[r2SCAN+rVV10] SiH2(NEt2)2 adsorbed on bare Ti(0001), coverage 0.64 per nm², reacted: split into SiC8H20N2 (on Ti) and 2 × H (on Ti), 1 Si-H and 1 C-H bonds opened (remark: the slab's magnetism is unchecked; the slab's magnetism is probably much exaggerated): length of the shortest adsorbate-to-surface Si-Ti bond = 2.56 Å, length of the shortest adsorbate-to-surface C-Ti bond = 2.33 Å, length of the shortest adsorbate-to-surface N-Ti bond = 2.21 Å, length of the shortest adsorbate-to-surface H-Ti bond = 1.91 Å